We ran HISS on Ga-site W near the a-SiO$_2$/a-InGaZnO$_4$ interface (0.3 Å from interface 1 on the amorphous InGaZnO$_4$ side) (remark: one site in one model) and found that its (+3/+2) charge transition level above the a-InGaZnO$_4$ VBM is 2.24 eV.